DFT results

formula	symmetry	system	theory	remark	work function φ [eV]
V7Si	I4/mmm	(100) surface, 10.5 Å film	r²SCAN	-	4.63
L12 YPd₃	-	(1 1 1) slab, 11.7 Å thick layer	r²SCAN	-	4.07
BaZn2AlSn	I4mm	(100) surface, 4.6 Å film	r²SCAN	-	3.44
U₂N₂Te	I4/mmm	(1 0 1) slab, 11.0 Å thick layer	LDA	-	2.39
SrAu₃	R-3m	(11-20) slab, 7.0 Å thick layer	r2SCAN+SOC	-	4.05
Co₂Pt₂NiAl	C2/m	(0 1 0) slab, 3.7 Å thick layer	vdW-DF-cx	-	4.84
ordered Hf₀.₈Zr₀.₂Co	P4/mmm	(1 1 0) slab, 4.4 Å thick layer	r²SCAN	doubtful	3.90
Sc2MoGa5	I4mm	(100) surface, 15.3 Å film	SG4	-	4.29
HfMoO₄	Cmmm	(1 0 0) slab, 10.0 Å thick layer	HSE06	-	5.19
NbNi₂	-	(001) film, thickness t ≈ 11 Å (ordered-cell indices), W substitution at the outermost Nb sites	PBEsol	-	5.06
Ti2TaGe2	P4/mbm	(100) surface, 10.2 Å film	PBEsol	-	4.25
Nb4AlC2As	P-6m2	(11-20) surface, 6.4 Å film	HSE12s	-	3.81
V₄Mo₃	R-3m	(0001) slab, 18.6 Å thick layer	r²SCAN	-	3.86
Pt₃Ag₂	R-3m	(0001) slab, 11.7 Å thick layer	r²SCAN	-	5.86
La4RuIr	Cmmm	(100) surface, 14.1 Å film	r²SCAN	-	2.62
TiNiGe₂	P4/nmm	(1 0 0) slab, 3.7 Å thick layer	HSE03	-	4.60